Calculated properties

Crystal & Space group & Case & Method & Remark & Surface energy [J/m²] \\
\hline
YScCu$_{2}$(110) & No. 123 & 9.4 Å slab & r2SCAN+SOC & doubtful: it includes the strain energy of another functional's geometry & 1.22 \\